Calculated properties

When an ordered monolayer of the thiol C11H22S (R-SH → RS* + H*, R = undec-10-enyl, H* on a surface anion) on clean rutile SnO₂(110) (1-molecule cell, 2.33 molecules/nm²) is calculated with rev-vdW-DF2 (remark: not checked against measurements; sensitive to the slab's thickness), the monolayer formation energy per molecule from the uncoated substrate and the vapor (negative values favorable) is -2.73 eV and the energy change per unit area on reaction of the gas with the uncoated surface (negative if energy is released) is -6.4 eV/nm².

When an ordered monolayer of the thiol C12H26S (R-SH → RS* + ½ H2, R = dodecyl) on unmodified copper (110) (1-molecule cell, 3.72 molecules/nm²) is calculated with BEEF-vdW on rev-vdW-DF2 geometries (remark: not checked against measurements; without the metal adatoms that real thiolates bind; a thicker slab binds a little more weakly), the monolayer formation energy per molecule from the uncoated substrate and the vapor (negative values favorable) is -1.67 eV.

When an ordered monolayer of the phosphonic acid C11H26NO3P (R-PO(OH)2 → RPO3H* + ½ H2, R = 11-aminoundecyl) on clean (110) facet of RuAl (1-molecule cell, 3.99 molecules/nm²) is calculated with optB88-vdW on rev-vdW-DF2 geometries (remark: not checked against measurements; r2SCAN+rVV10's magnetism here may be an artefact), the monolayer formation energy per molecule from the uncoated substrate and the vapor (negative values favorable) is -3.36 eV.

We ran r²SCAN+rVV10 on rev-vdW-DF2 geometries on an ordered monolayer of the carboxylic acid C7H6O2 (R-COOH → RCOO* + H*, R = phenyl, H* on a surface anion) on bare tetragonal SrTiO3(001), TiO2-ended (3.3 molecules per nm², 1 per cell) (remark: not checked against measurements) and found that its monolayer formation energy per molecule from the uncoated substrate and the vapor (negative values favorable) is -2.74 eV.